Computed values

V4SeS7 [P3m1]
functional: r2SCAN+D3(BJ)
remark: doubtful: it includes the strain energy of another functional's geometry
enthalpy of mixing ΔH_mix from the P-3m1 end members VSe2 and VS2: -0.621 meV per atom

TaNb2CN2 [P3m1]
functional: HSE06
DOS near E_F (about ±0.4 eV): 0.237 states/eV per atom

2H-tin disulfide, Ru(Sn) center, 1 out of 9
functional: PBEsol+SOC
net spin magnetisation per cell: 1.942 Bohr magnetons
max. atomic spin moment m_s: 0.975 Bohr magnetons
maximum absolute local orbital moment: 0.105 Bohr magnetons

Ti3CN2 [P4/nmm]
functional: MACE-MPA-0 (machine-learned potential)
volume per atom: 9.8 Å³/atom

Zr5In3 [P63/mcm], Zr(i)^0 center, 32-site supercell, μ_Zr at the Zr-rich limit
functional: LDA
remark: doubtful: it includes the strain energy of another functional's geometry
E_f: 0.35 eV

Ca4N2ClI (11-20) surface [R-3m], thickness t = 3.7 Å
functional: r2SCAN+SOC
remark: doubtful: it includes the strain energy of another functional's geometry
γ_surf: 0.57 J m-2

Sc2Ni5Cu5 [Pmmm], Hf(Sc) center (next to 10 Cu and 8 Ni), 1 out of 4
functional: r²SCAN
a: 3.950 Å
b: 4.793 Å
unit cell dimension c: 8.250 Å
average bond length at the dopant site (18 nearest neighbors): 3.001 Å
relative change in mean atomic volume: 0.115 %

BaCuBiSe3 (010) surface [P21/m], thickness t = 10.4 Å
functional: AM05
electron affinity χ: 3.04 eV

Ag4Cu, (001) slab, t_film ≈ 11 Å, surface ∥ parent {103}_tet, Au replacing the outermost Ag
functional: HISS
DOS near E_F (about ±0.2 eV): 0.222 states/eV per atom

MgPd3P (010) surface [P21/m], thickness t = 7.8 Å
functional: r2SCAN+rVV10
calculated energy gap: 0.00 eV

AsSeCl [P21/m], isolated sheet, 2-layer
functional: HSE06+D3
energy of cleavage: 0.19 J m-2

SrCaTi2O6 (100) surface [I-42m], thickness t = 10.8 Å
functional: HSE06
IP: 7.24 eV

ZrNi2Si2 [I4/mmm], Cr(Zr) center, 1 out of 5
functional: r²SCAN
substitution energy: 3.09 eV

CuHf2Bi3 [P-4m2], As(Bi) center (8-fold site), 1 out of 12
functional: LDA
DOS near E_F (about ±0.4 eV): 0.587 states/eV per atom

KBPO4F [Cc], neutral P vacancy, 48-atom cell
functional: DD-RSH-CAM
remark: doubtful
calculated widest DOS gap near the Fermi level E_F: 7.847 eV

Sc6P2As3Sb [P-1], Te(As) center (site 1 of 2), 1 out of 9
functional: PBEsol
substitution energy: 0.39 eV

Ni8Ge [I4/mmm], Va(Ni)^0 center (next to 2 Ge and 10 Ni), 27-atom supercell
functional: r²SCAN
remark: doubtful: the average over energy may be far from the value at the Fermi level itself, and can even change the other way
spin polarization P close to the Fermi level: -58.47 %

IrO2 [P42/mnm], Ru substituting for Ir, 1 in 8
functional: OFR2
remark: doubtful: it includes the strain energy of another functional's geometry
substitution energy: -0.98 eV

AgCuAl3 [I4mm]
functional: PBEsol
remark: without LO-TO splitting
highest-frequency Γ mode without LO–TO splitting: 264 cm⁻¹

6R-tantalum disulfide, Cr(Ta) center (site 1 of 2), 1 out of 8
functional: r2SCAN+rVV10
a: 3.350 Å
unit cell dimension c: 35.86 Å
average bond length at the dopant site (6 nearest neighbors): 2.402 Å
relative change in mean atomic volume: 0.082 %

MoTlOI4 [C2], sheet, 1 layer
functional: rVV10
remark: not the ground state
electron affinity χ: 5.36 eV

Ti4ZnGe7 [I-4m2]
functional: PET-OMat-S (machine-learned potential)
elastic stiffness c44: 72.20 GPa
Poisson's ratio (Voigt–Reuss–Hill average): 0.244

MgScPt (001) surface [Pnma], thickness t = 4.1 Å
functional: LDA
work function φ: 3.05 eV

Sc3Sb2S [P-3m1]
functional: SevenNet-l3i5 (machine-learned potential)
remark: without LO-TO splitting
highest-frequency Γ mode without LO–TO splitting: 288 cm⁻¹

K2NaCdF6 [I4/m], (100) surface, 9.0 Å film
functional: r²SCAN
work function φ: 8.02 eV

Cu2SnS3 [Imm2], (010) surface, 5.7 Å film
functional: r²SCAN
electron affinity χ: 4.57 eV

Ta3NbNi2Si4 [Cm]
functional: BLYP
remark: doubtful: it includes the strain energy of another functional's geometry
ΔH_f: -0.40 eV atom⁻¹

hafnium trisulfide (HfS3) [P21/m], Ga(Hf) center, 1 out of 8
functional: HSE06+D3(BJ)
remark: doubtful: it includes the strain energy of another functional's geometry
substitution energy: 5.43 eV

magnesium orthovanadate (Mg3V2O8) [Cmce], Cr(Mg) center (site 1 of 2), 1 out of 6
functional: HSE06
substitution energy: 2.06 eV

Y5CS5 (100) surface [C2/m], thickness t = 5.7 Å
functional: r²SCAN
average nearest-neighbor distance ⟨d_NN⟩: 2.614 Å
slab thickness d between the centres of the outermost atoms: 4.180 Å
smallest interatomic separation: 2.474 Å

In2AsSb (100) surface [P4/nmm], thickness t = 8.5 Å
functional: HISS
work function φ: 4.64 eV

AlB2-type zirconium diboride, Ga(B) center, 1 out of 16
functional: MS1
DOS near E_F (about ±0.4 eV): 0.109 states/eV per atom